Simulation summary

formula	space group	functional	result
RbSiTe3	P-1, no. 2	r2SCAN+rVV10	field gradient Vzz (Rb) 1.90 ×10²¹ V/m²; field gradient's asymmetry (Rb) 0.48; quadrupole coupling size (Rb) 6.15 MHz; highest NQR line (Rb) 3.19 MHz; field gradient Vzz (Si) -2.15 ×10²¹ V/m²; field gradient's asymmetry (Si) 0.51
CaCu2Hf	P4/mmm, no. 123	r2SCAN	field gradient Vzz (Ca) -2.94 ×10²¹ V/m²; field gradient's asymmetry (Ca) 0.00; quadrupole coupling size (Ca) 2.90 MHz; highest NQR line (Ca) 0.622 MHz; field gradient Vzz (Hf) 15.4 ×10²¹ V/m²; field gradient's asymmetry (Hf) 0.00
Ag4Au3Ga2	C2/m, no. 12	r2SCAN	field gradient Vzz (Ga) 1.45 ×10²¹ V/m²; field gradient's asymmetry (Ga) 0.32; quadrupole coupling size (Ga) 6.01 MHz; highest NQR line (Ga) 3.06 MHz
RhRu3Si4Yb2	P-4m2, no. 115	r2SCAN	field gradient Vzz (Rh) 3.69 ×10²¹ V/m²; field gradient's asymmetry (Rh) 0.00
AuCa5Pd2	I4/mcm, no. 140	r2SCAN	field gradient Vzz (Pd) -7.35 ×10²¹ V/m²; field gradient's asymmetry (Pd) 0.20; quadrupole coupling size (Pd) 117 MHz; highest NQR line (Pd) 34.9 MHz
FeMn2Ti3	P4/mmm, no. 123	r2SCAN	field gradient Vzz (Mn) 0.33 ×10²¹ V/m²; field gradient's asymmetry (Mn) 0.00; quadrupole coupling size (Mn) 2.63 MHz; highest NQR line (Mn) 0.788 MHz; field gradient Vzz (Fe) -0.93 ×10²¹ V/m²; field gradient's asymmetry (Fe) 0.00
Ag7BiSe6	R3, no. 146	r2SCAN	field gradient Vzz (Bi) -2.92 ×10²¹ V/m²; field gradient's asymmetry (Bi) 0.00; quadrupole coupling size (Bi) 29.8 MHz; highest NQR line (Bi) 4.96 MHz
Nb2Pt5Rh5	C2/m, no. 12	r2SCAN	field gradient Vzz (Nb) 2.65 ×10²¹ V/m²; field gradient's asymmetry (Nb) 0.12; quadrupole coupling size (Nb) 20.5 MHz; highest NQR line (Nb) 3.42 MHz
C8H4KNO2	P2_1/c, no. 14	r2SCAN+rVV10	field gradient Vzz (K) 1.89 ×10²¹ V/m²; field gradient's asymmetry (K) 0.54; quadrupole coupling size (K) 2.76 MHz; highest NQR line (K) 1.45 MHz; field gradient Vzz (N) -5.21 ×10²¹ V/m²; field gradient's asymmetry (N) 0.79
EuHO5S	P2_1/c, no. 14	r2SCAN	field gradient Vzz (H) 4.05 ×10²¹ V/m²; field gradient's asymmetry (H) 0.02; quadrupole coupling size (H) 0.280 MHz; highest NQR line (H) 0.211 MHz; field gradient Vzz (S) 1.50 ×10²¹ V/m²; field gradient's asymmetry (S) 0.44
NH4CoPO4·H2O	Pnma, no. 62	r2SCAN+U+rVV10	field gradient Vzz (N) 0.99 ×10²¹ V/m²; field gradient's asymmetry (N) 0.85; quadrupole coupling size (N) 0.487 MHz; highest NQR line (N) 0.469 MHz; field gradient Vzz (Co) 10.1 ×10²¹ V/m²; field gradient's asymmetry (Co) 0.37
Ag2AuCLa6	P2_1/c, no. 14	r2SCAN	field gradient Vzz (Ag) 8.32 ×10²¹ V/m²; field gradient's asymmetry (Ag) 0.86; field gradient Vzz (C) 0.24 ×10²¹ V/m²; field gradient's asymmetry (C) 0.53
Ni5P	C2/m, no. 12	r2SCAN	field gradient Vzz (P) 1.75 ×10²¹ V/m²; field gradient's asymmetry (P) 0.70
BRbS4Th	P2_1/m, no. 11	r2SCAN	field gradient Vzz (Rb) 3.45 ×10²¹ V/m²; field gradient's asymmetry (Rb) 0.56; quadrupole coupling size (Rb) 11.1 MHz; highest NQR line (Rb) 5.85 MHz; field gradient Vzz (Th) -26.2 ×10²¹ V/m²; field gradient's asymmetry (Th) 0.88
SbTi2	P4/nmm, no. 129	r2SCAN	field gradient Vzz (Sb) -3.50 ×10²¹ V/m²; field gradient's asymmetry (Sb) 0.00; quadrupole coupling size (Sb) 46.0 MHz; highest NQR line (Sb) 13.8 MHz
AsCdNa	Pnma, no. 62	r2SCAN	field gradient Vzz (As) -7.10 ×10²¹ V/m²; field gradient's asymmetry (As) 0.67; quadrupole coupling size (As) 53.4 MHz; highest NQR line (As) 28.6 MHz
beta-SnF2	P212121	r2SCAN	field gradient Vzz (Sn) -22.1 ×10²¹ V/m²; field gradient's asymmetry (Sn) 0.18
YSc4Pd5	P4/mmm	r2SCAN	field gradient Vzz (Y) -5.88 ×10²¹ V/m²; field gradient's asymmetry (Y) 0.00
Cs2AgCmI6	Fm-3m, no. 225	r2SCAN+rVV10	field gradient Vzz (Cs) 0.00 ×10²¹ V/m²; field gradient Vzz (Ag) 0.00 ×10²¹ V/m²; field gradient Vzz (I) 19.5 ×10²¹ V/m²; field gradient's asymmetry (I) 0.00; quadrupole coupling size (I) 325 MHz; highest NQR line (I) 97.4 MHz
Rb2AuI	R-3m	r2SCAN+rVV10	field gradient Vzz (Rb) 0.00 ×10²¹ V/m²; field gradient Vzz (I) 2.74 ×10²¹ V/m²; field gradient's asymmetry (I) 0.00; quadrupole coupling size (I) 45.6 MHz; highest NQR line (I) 13.7 MHz
AgC2FeO6	R-3, no. 148	r2SCAN+U	field gradient Vzz (Ag) -3.36 ×10²¹ V/m²; field gradient's asymmetry (Ag) 0.01; field gradient Vzz (Fe) 1.02 ×10²¹ V/m²; field gradient's asymmetry (Fe) 0.02; field gradient Vzz (C) 2.85 ×10²¹ V/m²; field gradient's asymmetry (C) 0.00
C2In2Nb3Zr	P3m1, no. 156	r2SCAN	field gradient Vzz (Zr) 4.79 ×10²¹ V/m²; field gradient's asymmetry (Zr) 0.00; quadrupole coupling size (Zr) 20.4 MHz; highest NQR line (Zr) 6.11 MHz
B2Fe2Sc	I4/mmm, no. 139	r2SCAN	field gradient Vzz (Sc) -2.50 ×10²¹ V/m²; field gradient's asymmetry (Sc) 0.00; quadrupole coupling size (Sc) 13.3 MHz; highest NQR line (Sc) 2.84 MHz; field gradient Vzz (Fe) -0.73 ×10²¹ V/m²; field gradient's asymmetry (Fe) 0.00
BaCoGa3	Pm-3m	r2SCAN	field gradient Vzz (Co) -0.73 ×10²¹ V/m²; field gradient's asymmetry (Co) 0.00; quadrupole coupling size (Co) 7.42 MHz; highest NQR line (Co) 1.59 MHz; field gradient Vzz (Ga) -15.9 ×10²¹ V/m²; field gradient's asymmetry (Ga) 0.00